crystal, space group, case, method, remark, result
HfMoCN, P31m, "indium replacing molybdenum (3-fold site), 1 out of 9", r2SCAN+SOC, -, density of states within about 0.4 eV of the Fermi energy 0.305 states/eV per atom
CrSnS2, P-1, "nitrogen replacing sulfur, 1 out of 16", HSE06, doubtful: it includes the strain energy of another functional's geometry, ΔE_sub 6.02 eV
SrMg5Zn2, Immm, "Ag substituting for Mg (10-fold site), 1 in 15", PET-OMat-S (machine-learned potential), -, ΔE_sub -0.34 eV
Ta2Ru3Pd3, Pmmm, "nickel replacing palladium (next to 2 Pd, 6 Ru and 4 Ta), 1 out of 12", PBEsol, -, density of states within about 0.4 eV of the Fermi energy 0.736 states/eV per atom
Ta2IrB2, P4/mbm, "neutral vacancy on the iridium sublattice, 30-atom supercell, referenced to the pure elements", r²SCAN, -, formation energy 3.32 eV
(001)-oriented Ca8PtIn2 surface, C2/m, slab thickness = 6.7 Å, r2SCAN+SOC, -, density of states within about 0.2 eV of the Fermi energy 1.010 states/eV per atom
PdZn7, Fm-3m, "lithium replacing palladium, 1 out of 4", PBEsol, doubtful, ΔE_sub 0.87 eV
Ti2Ru, Cmcm, "(001) surface, 11.0 Å film", HISS, -, calculated E_gap 0.00 eV
Cu2Ru3O8, C2/m, "(100) surface, 14.1 Å film", r2SCAN+rVV10, -, surface energy σ 0.63 J m-2
(11-20)-oriented MgCd2ZnSe4 surface, P3m1, slab thickness = 6.3 Å, HISS, -, electron affinity χ 3.46 eV
Ti2Ir2In, P4/mbm, "neutral indium-on-titanium antisite, calculated in a cell of 30 atoms", HSE06, -, density of states within about 0.4 eV of the Fermi energy 0.458 states/eV per atom
Cd8S3Se3Te2, Pm, "neutral hydrogen interstitial defect, calculated in a cell of 32 atoms", r²SCAN, -, displacement d_max of the most displaced host atom 0.841 angstrom
Hf3Cu5, P4/mmm, -, r²SCAN, -, density of states within about 0.4 eV of the Fermi energy 0.534 states/eV per atom
CaCo2SiGe, I4mm, "arsenic replacing silicon, 1 out of 5", r²SCAN, -, "lattice parameter along the a axis 3.898 angstrom; unit-cell edge length c 10.15 angstrom; ⟨dNN⟩ (dopant site, 4-fold coordination) 2.291 angstrom; relative change in volume per atom 0.633 %"
(11-20)-oriented MgAlB4 surface, P6/mmm, slab thickness = 7.6 Å, TASK, -, vacuum work function 4.39 eV
NaLi3C2O6, P-3m1, -, r²SCAN, doubtful: the cell and its end members may not have kept one structure, Na2CO3–Li2CO3 mixing energy (P63/mmc endmembers as reference) 38.32 meV/atom
(110)-oriented W4Mo3 surface, C2/m, slab thickness = 4.3 Å, r²SCAN, -, vacuum work function 4.56 eV
(11-20)-oriented calcium zinc oxysulfide surface, P6_3mc, slab thickness = 7.5 Å, HSEsol, -, electron affinity χ 2.04 eV
NiCuF6, R-3, -, PBEsol, -, cell volume per atom 11.1 Å^3/atom
NbCoC2, P4/mmm, -, HSE06, -, B0 298 GPa
Ge3As2P, C2/m, "freestanding sheet, 2-layer", HSE12s, -, calculated direct band gap 1.720 eV; hole effective mass (harmonic mean over directions) 0.902 m₀
Ge5S2Se2Te, Cm, "(010) surface, 3.9 Å film", PBEsol, -, surface energy σ 0.25 J m-2
TiFe4In, F-43m, "neutral titanium-on-indium antisite, 24-atom supercell, referenced to the pure elements", PBEsol, doubtful, formation energy -0.84 eV
IrRh3, I4/mmm, "manganese replacing rhodium (site 1 of 2), 1 out of 24", HSE06, doubtful, M_tot per cell 2.103 μB
Zr3Ti3Sn2Si, P-62m, -, vdW-DF3-opt1, -, density of states within about 0.4 eV of the Fermi energy 0.658 states/eV per atom
(010)-oriented Ba2GeO2Te2 surface, P2_1/m, slab thickness = 15.9 Å, HSE06, -, ionization potential (IP) 5.21 eV
Hf2Pt2S3Se5, -, freestanding sheet, HSE06, -, lattice parameter along the a axis 7.348 angstrom; cell length b 12.22 angstrom; out-of-plane distance between the outermost atoms 3.186 angstrom
ZrTeHI, -, "selenium replacing tellurium in a sheet, 1 out of 9", r2SCAN+rVV10, doubtful, ionization potential (IP) 4.59 eV
InAl3P2Sb2, P3m1, -, r2SCAN+D3(BJ)+SOC, -, hole effective mass (harmonic mean over directions) 0.247 m₀
L12 PdCu3, -, "indium replacing palladium, 1 out of 8", PBEsol, -, "lattice parameter along the a axis 3.670 angstrom; ⟨dNN⟩ (dopant site, 12-fold coordination) 2.636 angstrom; relative change in volume per atom 1.306 %"
Ba3HfSn2O9, P-3m1, "sodium replacing barium (site 2 of 2), 1 out of 9", PBEsol, -, calculated largest eigenvalue gap in the neighborhood of the Fermi level 2.656 eV; calculated E_LUMO − E_HOMO 0.000 eV
SnSb3Te6, Cm, -, HSE06+D3(BJ), doubtful: it includes the strain energy of another functional's geometry, formation enthalpy -0.13 eV/atom